| formula | space group | case | functional | volume per atom [Å3/atom] |
|---|---|---|---|---|
| HfSSe | P-3m1, No. 164 | P-3m1 order with 38% unlike pairs | optB88-vdW | 24 |
| ordered Hf0.5Zr0.5O2 | P-4m2, No. 115 | - | MACE-MPA-0 (machine-learned potential) | 12 |
| Be2Cr2Co | Pnnm, No. 58 | - | PBE | 10 |
| Si2GeO6 | C222 | at 20 GPa | r²SCAN | 10 |